Simulation summary

1. beta-Ga2O3, Ca–Cl defect pair (Ca_{Ga}–Cl_{O}), charge 0, on the Ga site with 6 O at 1.94 to 2.07 Å and the O site with 3 Ga at 1.84 to 1.94 Å, atom: Ca with 5 O at 2.12 to 2.30 Å and 1 Cl at 2.55 Å, part of the defect: r²SCAN ΔSCF (remark: such values missed their lab check, which had only other elements) Ca 2p binding energy minus that of calcium substituting for gallium in charge state -1 0.56 eV, initial-state contribution to the Ca 2p core-level shift relative to substitutional Ca on the Ga site in charge state -1 0.64 eV, final-state screening term in ΔE_B(Ca 2p) relative to Ca_Ga(q = -1) -0.08 eV
2. wurtzite GaN (space group P6_3mc), Ca–Be defect pair (Ca_{Ga}–Be_{i}), charge +1, atom: Ca with 4 N at 2.22 to 2.29 Å, part of the defect: PBEsol ΔSCF on r²SCAN geometries (remark: such values missed their lab check, which had only other elements) Ca 2p binding energy minus that of calcium substituting for gallium in charge state -1 1.07 eV